- (0001) surface of AlN, three quarters of its topmost aluminum atoms capped by OH and the remainder by H2O, following adsorption of 4.0 HCl per square nanometer, surface area of 1.00 nm² per cell: r2SCAN+rVV10 (remark: a rebuilt layer, which a real surface needn't reach; the polar slab has an unscreened field; the starting surface has a lower form) mean Bader charge of lifted surface Al bonded to 1 Cl from the added atoms, before modification 2.52 e, Bader charge after modification (mean), lifted surface Al bonded to 1 added Cl 2.56 e
- initially unpassivated GaAs(110) with bromine adsorbed to an areal density of 8.9 atoms/nm², surface area of 1.35 nm² per cell: r2SCAN+rVV10 (remark: a rebuilt layer, which a real surface needn't reach) initial mean Bader charge of surface Ga later bonded to 1 added Br 0.72 e, q_Ga from Bader analysis, averaged over surface Ga with 1 bonded added Br, after modification 0.82 e, ⟨d(Ga–As)⟩ of the intact back bonds before modification for surface Ga bonded to 1 of the added Br atoms 2.454 Å, average backbond length to As after the modification for surface Ga bound to 1 of the added Br (intact backbonds only) 2.434 Å
- reconstructed fluorinated h-La2O3(0001) with F, after adsorption of 1.7 HF per nm², surface area of 1.20 nm² per cell: r2SCAN+rVV10 (remark: a rebuilt layer, which a real surface needn't reach) initial mean Bader charge of surface La later bonded to 1 added F 2.20 e, q_La from Bader analysis, averaged over surface La with 1 bonded added F, after modification 2.23 e, mean bond length before surface modification of the La–F and La–O backbonds that stay unbroken (surface La that binds 1 of the added F atoms) 2.450 Å, average intact back-bond distance to F and O on the modified surface, for surface La coordinated by 1 added F 2.446 Å
- initially bare Si0.5Ge0.5(100), with buckled dimers (p(2×2)), after adsorbing 9.8 Br per nm², 1.23 nm² cell: r2SCAN+rVV10 (remark: a rebuilt layer, which a real surface needn't reach; one random arrangement of the alloy) mean Bader charge of lifted surface Si bonded to 2 Br from the added atoms, before modification 0.03 e, Bader charge after modification (mean), lifted surface Si bonded to 2 added Br 1.39 e
- I-adsorbed Au(100) (θ = 8.9 I/nm², initially adsorbate-free surface), surface area of 1.34 nm² per cell: r2SCAN+rVV10 (remark: a rebuilt layer, which a real surface needn't reach) mean Bader charge of lifted surface Au bonded to 3 I from the added atoms, before modification -0.04 e, Bader charge after modification (mean), lifted surface Au bonded to 3 added I 0.01 e
- initially unpassivated InP(110) with nitrogen adsorbed to an areal density of 4.1 atoms/nm², surface area of 1.47 nm² per cell: r2SCAN+rVV10 (remark: a rebuilt layer, which a real surface needn't reach) mean Bader charge of lifted surface P bonded to 4 N from the added atoms, before modification -0.96 e, Bader charge after modification (mean), lifted surface P bonded to 4 added N 3.55 e
- (111)-oriented bixbyite-phase Y2O3 with HBr adsorbed on its previously bare surface at an areal density of 4.6 nm⁻², surface area of 1.94 nm² per cell: r2SCAN+rVV10 (remark: a rebuilt layer, which a real surface needn't reach) initial mean Bader charge of surface Y later bonded to 1 added Br 2.19 e, q_Y from Bader analysis, averaged over surface Y with 1 bonded added Br, after modification 2.23 e, ⟨d(Y–O)⟩ of the intact back bonds before modification for surface Y bonded to 1 of the added Br atoms 2.268 Å, average backbond length to O after the modification for surface Y bound to 1 of the added Br (intact backbonds only) 2.311 Å
- originally adsorbate-free amorphous HfO2 following an uptake of 10.0 HCl per nm², surface area of 1.20 nm² per cell: r2SCAN+rVV10 (remark: a rebuilt layer, which a real surface needn't reach; one patch of a glass that a learned potential made) mean Bader charge of lifted surface O bonded to 1 H from the added atoms, before modification -1.36 e, Bader charge after modification (mean), lifted surface O bonded to 1 added H -1.31 e, average length on the unmodified surface of the back bonds to Hf that stay intact, for surface O later lifted and bonded to 1 added H 2.154 Å, mean bond length after surface treatment for the retained back bonds to hafnium of a lifted surface oxygen atom binding 1 added H 2.084 Å
- initially unpassivated TiN(100) with sulfur adsorbed to an areal density of 16.8 atoms/nm², surface area of 0.71 nm² per cell: r2SCAN+rVV10 (remark: a rebuilt layer, which a real surface needn't reach; the slab may be too thin) mean Bader charge of lifted surface N bonded to 1 S from the added atoms, before modification -1.78 e, Bader charge after modification (mean), lifted surface N bonded to 1 added S -1.35 e, average length on the unmodified surface of the back bonds to Ti that stay intact, for surface N later lifted and bonded to 1 added S 2.118 Å, mean bond length after surface treatment for the retained back bonds to titanium of a lifted surface nitrogen atom binding 1 added S 2.013 Å
- initially bare m-WO3(001) after adsorption of 3.7 HCl/nm², surface area of 1.08 nm² per cell: r2SCAN+rVV10 initial mean Bader charge of surface W later bonded to 1 added Cl 3.13 e, q_W from Bader analysis, averaged over surface W with 1 bonded added Cl, after modification 3.11 e, ⟨d(W–O)⟩ of the intact back bonds before modification for surface W bonded to 1 of the added Cl atoms 1.851 Å, average backbond length to O after the modification for surface W bound to 1 of the added Cl (intact backbonds only) 1.891 Å
- initially bare ZrN(100), after replacing 9.5 N per nm² by 2 O each, 0.84 nm² cell: r2SCAN+rVV10 (remark: a rebuilt layer, which a real surface needn't reach; the slab may be too thin) mean Bader charge of lifted surface Zr bonded to 5 O from the added atoms, before modification 1.99 e, Bader charge after modification (mean), lifted surface Zr bonded to 5 added O 2.60 e
- initially bare α-quartz SiO2(0001), closed by siloxane bridges, after replacing 4.9 O per nm² by 2 Cl each, 1.44 nm² cell: r2SCAN+rVV10 (remark: a rebuilt layer, which a real surface needn't reach) initial mean Bader charge of surface Si later bonded to 1 added Cl 3.35 e, q_Si from Bader analysis, averaged over surface Si with 1 bonded added Cl, after modification 3.30 e, ⟨d(Si–O)⟩ of the intact back bonds before modification for surface Si bonded to 1 of the added Cl atoms 1.611 Å, average backbond length to O after the modification for surface Si bound to 1 of the added Cl (intact backbonds only) 1.614 Å